Computed values

When BaO2 (I4/mmm) is measured, the bulk modulus is 105 GPa. Within r2SCAN+rVV10, tetragonal BaO2 is found to have a bulk modulus of 82 GPa.
Within DFT (r2SCAN), the lanthanum silver aluminum boride La11AgAl6B60 [Pmm2] is found to have a cell volume per atom of 11.2 Å^3/atom.
Ti2Nb4N3I2Cl4 [C2/m] was studied in r2SCAN+D4, where its formation energy from the elements equals -1.35 eV/atom.
Within r2SCAN+rVV10, AlSiCN [P3m1] is found to have a mass density of 3.25 g/cm^3, an energy relative to competing phases of 39 meV per atom and an E_coh per atom of 6.23 eV/atom.
Within r2SCANh, TiSi2O6 [C2/c] is found to have a theoretical minimum vertical gap between the valence and conduction bands of 4.91 eV, a mass density of 3.19 g/cm^3 and an energy relative to competing phases of 25 meV per atom.
Within DFT (r2SCAN), a (0001)-oriented surface of zirconium mercury nitride Zr13Hg6N8 [P-3m1] is found to have a r²SCAN adsorption energy E_ads of molecularly adsorbed H2O of -0.26 eV.
Within DFT (r2SCAN), Zr4Si5Se [Cmcm] is found to have a Wulff shape elongation of 1.14, a flatness of the minimum-surface-energy crystal shape of 4.6, a proportion of the equilibrium particle surface occupied by the dominant facet type of 70 %, an average surface energy of the equilibrium crystal shape of 0.61 J m⁻², a formation energy of a 5 nm nanoparticle of -0.755 eV/atom and an equilibrium morphology sphericity of 0.62.
Within DFT (r2SCAN), eta-Mo3Co3N is found to have a magnetic moment of 0.86 μ_B/atom.
the cesium magnesium aluminum hydride CsMgAlH6 [Imma] was studied in DFT (r2SCAN), where its mass density equals 2.77 g/cm^3, its energy relative to competing phases equals -9 meV per atom and its E_coh per atom equals 2.52 eV/atom.
Within RPBE, BaTiN2 [Pbca] is found to have a RPBE-calculated hydrogen adsorption energy ΔE_H* of -0.70 eV.
Within DFT (r2SCAN), a (100)-oriented surface of magnesium hafnium arsenide MgHfAs2 [I41/amd] is found to have an ionization energy of 4.72 eV.
Within DFT (r2SCAN), the bismuth hafnium oxide Bi12HfO20 [P1] is found to have a mass density of 9.07 g/cm^3, an energy relative to competing phases of 58 meV per atom and an E_coh per atom of 4.20 eV/atom.